{"compound": "Ba2SbI", "space_group": "R-3m, #166", "method": "r2SCAN+rVV10", "calculated band gap [eV]": 1.20}
{"compound": "Ag2MgI4", "space_group": "I-42m, #121", "method": "r2SCAN", "formation energy [eV/atom]": -0.69}